Calculated properties

We ran DFT-PBEsol on the band of the Si-O stretch of O bonded to Hf and Si (mixed with the Hf-O stretch of O bonded to Hf and Si; one mode per cell) at the reacting site before the step O-HfCl3* + O → O-HfOCl2* + Cl (earlier: HfCl4 binds at O-H and loses Cl as HCl) on SiO2(101) (α-cristobalite, 4.9 single silanols/nm²) (A_cell = 1.6 nm²) (remark: such values missed their lab check in r2SCAN+rVV10) and found that its harmonic wavenumber is 1009 cm-1.